DFT results

TaRh2 (space group C2/m)
functional: r2SCAN
reflectance trough wavelength: 650 nm
reflectance R(λ_dip): 55 %

ZrNiPt2 (space group P4/mmm)
functional: r2SCAN
reflectance trough wavelength: 530 nm
reflectance R(λ_dip): 57 %

LaCu2GeN (space group Cmcm)
functional: r2SCAN
reflectance trough wavelength: 550 nm
reflectance R(λ_dip): 30 %

CaTiVIr2 (space group I-4m2)
functional: r2SCAN
reflectance trough wavelength: 440 nm
reflectance R(λ_dip): 38 %

Y3Ni2Sn4 (space group C2/m)
functional: r2SCAN
reflectance trough wavelength: 590 nm
reflectance R(λ_dip): 41 %

Y4GaI5 (space group C2/m)
functional: r²SCAN+rVV10
reflectance trough wavelength: 500 nm
reflectance R(λ_dip): 19 %

Sc3Cu2Zn3 (space group P-62m)
functional: r2SCAN
reflectance trough wavelength: 600 nm
reflectance R(λ_dip): 55 %

L12 TiPd3 (space group Pm-3m)
functional: r2SCAN
reflectance trough wavelength: 470 nm
reflectance R(λ_dip): 54 %

LaCuAuIn (space group F-43m)
functional: r2SCAN
reflectance trough wavelength: 420 nm
reflectance R(λ_dip): 32 %

Sr2RuZn6 (space group P-3m1)
functional: r2SCAN
reflectance trough wavelength: 400 nm
reflectance R(λ_dip): 58 %

Sr2Ag3Zn4Sn (space group P-4m2)
functional: r2SCAN
reflectance trough wavelength: 730 nm
reflectance R(λ_dip): 67 %

Hg2Tl6Sb (space group P-62m)
functional: r2SCAN
reflectance trough wavelength: 690 nm
reflectance R(λ_dip): 61 %

Ba2PdIn3 (space group Cm)
functional: r2SCAN
reflectance trough wavelength: 470 nm
reflectance R(λ_dip): 47 %

YZn4Ga3 (space group P4/mmm)
functional: r2SCAN
reflectance trough wavelength: 700 nm
reflectance R(λ_dip): 47 %

HfTaCo4 (space group F-43m)
functional: r2SCAN
reflectance trough wavelength: 520 nm
reflectance R(λ_dip): 57 %

CaZrPt2Ga2 (space group P-3m1)
functional: r2SCAN
reflectance trough wavelength: 580 nm
reflectance R(λ_dip): 39 %